When a C atom (in C12H33N4Ti; bonded to 2 H, N and C; C-N 1.49 Å, C-C 1.52 Å) of reacted Ti(NEtMe)4 (turned into C12H33N4Ti (with H from the slab, on O)) on OH-terminated α-cristobalite SiO2(101) bearing 4.9 single Si–OH groups per square nanometer (coverage 0.61 × 10¹⁴ cm⁻²) is calculated with HSE06 ΔSCF on r2SCAN+rVV10 geometries (remark: not checked against measurements; other products may be lower), the core-level C 1s binding-energy shift (relative to C bonded to 2 H, N and C in gaseous Ti(NEtMe)4) is 0.59 eV.
When a C atom (bonded to O and 2 C, and to O of the surface) of intact adsorbed hexafluoroacetylacetone (enol) on bare monoclinic HfO2(-111) (coverage 0.76 per nm²) is calculated with HSE06 ΔSCF on r2SCAN+rVV10 geometries (remark: not checked against measurements; at best metastable, as a reacted form is lower), the C 1s core-electron binding energy (CEBE) shift relative to C attached to O and 2 C in hexafluoroacetylacetone vapor, with heavy neighbors 1.31, 1.36 and 1.52 Å away is -0.03 eV.
We ran r2SCAN ΔSCF on r2SCAN+rVV10 geometries on a C atom (bonded to 3 H and S) of intact adsorbed MeSH on clean α-Al2O3(0001) (coverage 0.73 × 10¹⁴ cm⁻²) (remark: not checked against measurements) and found that its core-level C 1s binding-energy shift (relative to C bonded to 3 H and S in gaseous MeSH) is -0.24 eV, its initial-state part of the C 1s shift (relative to C bonded to 3 H and S in gaseous MeSH) is 0.82 eV and its final-state (screening) part of the C 1s shift (relative to C bonded to 3 H and S in gaseous MeSH) is -1.06 eV.
When a C atom (in C5MoO5; bonded to O and Mo; one of 3 alike) of reacted Mo(CO)6 (split into C5MoO5 (on Mo and O) and CO (on Mo)) on O-covered Mo(110) (0.50 ML, threefold sites, 2×1) (coverage 0.89 × 10¹⁴ cm⁻²) is calculated with PBEsol ΔSCF on r2SCAN+rVV10 geometries (remark: not checked against measurements; other products may be lower), the C 1s core-level shift (work function of the adsorbate-free surface added) with respect to C bound to O and Mo in gaseous molybdenum hexacarbonyl is -2.23 eV.
When a C atom (bonded to 3 H and N; one of 3 alike) of intact adsorbed NMe3 on bare Si(100), with buckled dimers (p(2×2)) (coverage 0.85 per nm²) is calculated with HSE06 ΔSCF on r2SCAN+rVV10 geometries (remark: not checked against measurements), the core-level C 1s binding-energy shift (relative to C bonded to 3 H and N in gaseous NMe3) is -0.04 eV.
We ran r2SCAN ΔSCF on r2SCAN+rVV10 geometries on a C atom (bonded to 2 C, and to 3 Ru of the surface; one of 2 alike) of intact adsorbed 3-hexyne on bare Ru(0001) (coverage 0.99 per nm²) (remark: not checked against measurements) and found that its core-level C 1s binding-energy shift (relative to C bonded to 2 C in gaseous hexyne, after adding the adsorbate-free surface's work function) is -0.75 eV, its initial-state part of the C 1s shift (relative to C bonded to 2 C in gaseous hexyne, after adding the adsorbate-free surface's work function) is 2.89 eV and its final-state (screening) part of the C 1s shift (relative to C bonded to 2 C in gaseous hexyne, after adding the adsorbate-free surface's work function) is -3.64 eV.